1. Y₃O₃ICl₂ [C2/m]: r2SCAN+rVV10 density 4.46 g/cm³, energy above competing phases 24 meV/atom, cohesive energy 6.18 eV/atom
2. KHf2Se6 [Immm]: r2SCAN+rVV10 density 6.64 g/cm³, energy above competing phases -12 meV/atom, cohesive energy 4.70 eV/atom, states at Fermi level 0.07 per eV per atom